First-principles data

| compound | case | functional | remark | surface energy σ (mean of both faces, relative to the crystal and free HCl and H2O at 0 K) [J m-2] | energy with respect to the bulk monoclinic (P21/c) phase and isolated HCl and H2O molecules at 0 K [meV per cation] | reaction energy ΔE_r of the pristine film with HCl, releasing H2O, per O replaced by 2 Cl (negative if favourable) [eV] | size of the vacuum-level shift from one face to the other [eV] |
|---|---|---|---|---|---|---|---|
| freestanding (-101)-oriented monoclinic Hf0.5Zr0.5O2 (P21/c) thin film with a thickness of 8 cation layers | hafnium planes alternating with zirconium planes, each surface having 1 oxygen atom(s) per 35 Å² cell replaced with 2 chlorine atoms apiece | PBEsol on r2SCAN+rVV10 geometries | not checked against measurements | 0.5 | 135.0 | -1.987 | 0.00 |